With r²SCAN, we obtain for LaScO3 (space group R-3) (on the lattice of LaLuO3) a mean distance to the nearest neighbour of 2.224 Å and a mean distance from the Sc site to its 6 nearest neighbours of 2.201 Å.
Calculations on ordered AuAlSe1.5S0.5 (space group P1) with HSE06 yield a mean distance from Se to its 4 nearest neighbours of 2.526 Å.
With PBEsol, we obtain for Cs3AgBr2 (space group I4/mmm) a hole mass (harmonic mean over directions) of 0.595 m_e, a shear modulus (Hill average) of 4.73 GPa, a Young's modulus (Hill average) of 12.29 GPa, an elastic constant C11 of 16.29 GPa and an elastic constant C12 of 11.63 GPa.
With r²SCAN, we obtain for NaAuSnSe2 (space group P2/c) a lowest optical phonon at the zone centre (negative if imaginary) of 25.08 cm⁻¹, a mean electronic relative permittivity of 7.972 and a long-wavelength refractive index (mean over directions) of 2.824.
With r²SCAN, we obtain for C15 NbCr2 (space group Fd-3m) (+1.6% uniaxial strain along [001]) a density of 7.886 g/cm³, a mean distance to the nearest neighbour of 2.571 Å, a shortest distance from Nb to its first shell of neighbours of 2.855 Å, a longest distance from Nb to its first shell of neighbours of 2.998 Å and a mean transverse strain of -0.617 %. Experiment gives unstrained NbCr2 (Fd-3m) a density of 7.7 g/cm³.
With r²SCAN, we obtain for ZrTaSi (space group I4/mmm) a resistivity times mean free path, ρλ (along c) of 20.52 10⁻¹⁶ Ω m² and an energy relative to the P4/nmm structure of -3.56 meV/atom.
Calculations on iron digermanide (space group I4/mcm) ((110)-plane biaxial strain: +2.4%) with HSE06 (remark: doubtful) yield an energy relative to the unstrained cell of 9.284 meV/atom and a mean in-plane stress, positive in tension of 3.735 GPa.
With PBEsol, we obtain for Co4Pt (space group I4/m) a volume of 11.5 Å³/atom.